We ran DFT-PBE on GaFe2O4 (Imma, orthorhombic) (+2.4% biaxial strain parallel to (001), zero out-of-plane strain) (remark: doubtful) and found that its DOS within ~0.4 eV of EF is 0.542 states/eV per atom and its electron spin polarization in an energy window around EF is -0.62 %. We ran DFT (LDA) on CdGe2ZnSe4 (P4mm, tetragonal) (P = 3 GPa) and found that its DOS within ~0.4 eV of EF is 0.321 states/eV per atom.